Simulation summary

When Tc on the Si site (Tc_Si) in β-Si₃N₄ (net magnetization 3 μB (q = -4), 2 μB (q = -5)) is calculated with DFT (r2SCAN) (remark: one charge is never the lowest (negative U); an unsure charge correction; such values missed their lab check), the 0 K emission peak width (FWHM) for capture of a VBM hole by the -5 charge state is 0.48 eV. When the Mg-C pair (Mg_Si–C_Si) in 4H-SiC [#186] (Si h site and Si k site, spin polarization 2 μB at q=0, 1 μB at q=-1, metastable atomic arrangement at q=-1) is calculated with HISS (remark: the spin is unsure; such values missed their lab check), the emission FWHM at 0 K for electron capture in charge state 0 is 0.47 eV and the 0 K emission peak width (FWHM) for capture of a VBM hole by the -1 charge state is 0.40 eV. We ran DD-r²SCAN on Si on Ga's site next to a vacancy of Ga in wurtzite GaN [P63mc] (net spin 1 μB at charge -1 and 0 μB at charge -2) (remark: such values missed their lab check) and found that its emission FWHM at 0 K for electron capture in charge state -1 is 0.44 eV and its 0 K emission peak width (FWHM) for capture of a VBM hole by the -2 charge state is 0.39 eV. When interstitial Mo in α-Al2O3 [R-3c] (net spin 3 μB at charge +3 and 2 μB at charge +2) is calculated with hybrid DFT (HSE06) (remark: the same atoms are lower as another defect; such values missed their lab check), the emission FWHM at 0 K for electron capture in charge state +3 is 0.75 eV and the 0 K emission peak width (FWHM) for capture of a VBM hole by the +2 charge state is 0.73 eV. When Ca on Hf's site next to a vacancy of O in monoclinic HfO2 [P21/c] (on the O site with 3 Hf neighbours at a mean 2.08 Å, net spin 0 μB at charge 0 and 1 μB at charge -1, in a metastable form at charge -1) is calculated with DD-r²SCAN (remark: the host also self-traps holes; such values missed their lab check), the 0 K emission peak width (FWHM) for capture of a VBM hole by the -1 charge state is 0.54 eV. We ran hybrid DFT (HSE06) on the H-W pair (Hᵢ–W_Hf) in HfZrO₄ [#7] (total magnetic moment 1 μB for q = +2 and 2 μB for q = +1, metastable configuration at q = +2) (remark: the pair isn't bound at some charges; the host also self-traps holes; such values missed their lab check) and found that its 0 K emission peak width (FWHM) for capture of a VBM hole by the +1 charge state is 0.55 eV. When Au on the Mg site (Au_Mg) in rock-salt MgO (net magnetization 1 μB (q = +2), 2 μB (q = +1)) is calculated with DFT (r2SCAN) (remark: the spin is unsure; such values missed their lab check), the emission FWHM at 0 K for electron capture in charge state +2 is 0.79 eV. We ran DFT (r2SCAN) on Ni on the Ti site (Ni_Ti) in anatase TiO₂ (net magnetization 0 μB (q = 0), 1 μB (q = -1)) (remark: the same atoms are lower as another defect; such values missed their lab check) and found that its emission FWHM at 0 K for electron capture in charge state 0 is 0.55 eV. We ran hybrid DFT (HSE06) on Bi on the Y site (Bi_Y) in cubic Y₂O₃ (Y sublattice position coordinated by 6 O atoms, mean separation 2.28 Å, total spin magnetization 1 μB (charge state +1), 0 μB (charge state 0)) (remark: one charge is never the lowest (negative U); such values missed their lab check) and found that its emission FWHM at 0 K for electron capture in charge state +1 is 0.62 eV. We ran hybrid DFT (HSE06) on vanadium on the Ga site in monoclinic Ga₂O₃ (gallium site having 4 oxygen neighbours, mean distance 1.84 Å, excess of spin-up over spin-down worth 0 μB at charge +2 and 1 μB at charge +1, charge +1 relaxed to a metastable form) (remark: such values missed their lab check) and found that its emission FWHM at 0 K for electron capture in charge state +2 is 0.63 eV. When the H-Si pair (Hᵢ–Si_C) in cubic C [#227] (total magnetic moment 1 μB for q = 0 and 0 μB for q = -1, metastable configuration at q = 0) is calculated with DD-r²SCAN (remark: the pair isn't bound at some charges; such values missed their lab check), the emission FWHM at 0 K for electron capture in charge state 0 is 0.40 eV and the 0 K emission peak width (FWHM) for capture of a VBM hole by the -1 charge state is 0.44 eV. When Sn on Ga's site next to a vacancy of Ga in InGaZnO4 [P2/m] (with its cations ordered, net spin 2 μB at charge 0 and 1 μB at charge -1) is calculated with DFT (r2SCAN) (remark: one charge is never the lowest (negative U); the spin is unsure; such values missed their lab check), the emission FWHM at 0 K for electron capture in charge state 0 is 0.36 eV. We ran hybrid DFT (HSE06) on Se on the O site (Se_O) in monoclinic ZrO₂ (oxygen site having 3 zirconium neighbours, mean distance 2.09 Å, excess of spin-up over spin-down worth 0 μB at charge +2 and 1 μB at charge +1, charge +2 relaxed to a metastable form) (remark: it has rearranged away from the named sites; one charge is never the lowest (negative U); the host also self-traps holes; such values missed their lab check) and found that its 0 K emission peak width (FWHM) for capture of a VBM hole by the +1 charge state is 0.51 eV. We ran hybrid DFT (HSE06) on a vacancy of O in α-quartz GeO2 [P3121] (net spin 1 μB at charge +1 and 0 μB at charge 0, in a metastable form at charge +1) (remark: one charge is never the lowest (negative U); such values missed their lab check) and found that its emission FWHM at 0 K for electron capture in charge state +1 is 0.59 eV. We ran DD-r²SCAN on the vacancy-Ge pair (V_O–Ge_Si) in quartz (SiO₂) [#154] (total magnetic moment 1 μB for q = +1 and 0 μB for q = 0, metastable configuration at q = 0) (remark: one charge is never the lowest (negative U); such values missed their lab check) and found that its emission FWHM at 0 K for electron capture in charge state +1 is 0.68 eV and its 0 K emission peak width (FWHM) for capture of a VBM hole by the 0 charge state is 0.65 eV. We ran hybrid DFT (HSE06) on the vacancy-Ga pair (V_N–Ga_Al) in wurtzite AlN (net magnetization 1 μB (q = +2), 0 μB (q = +1)) (remark: such values missed their lab check) and found that its emission FWHM at 0 K for electron capture in charge state +2 is 0.53 eV.